First-principles data

At the HSE06 (relaxed in HSE06) level, oxygen vacancy (V_O) in low-density amorphous InGaZnO$_{4}$ (ρ = 4.75 g/cm³) (remark: a learned potential made the glass; not checked against measurements) shows a σ of the lowest one-hop vacancy barrier over sites, charge +2 of 0.35 eV.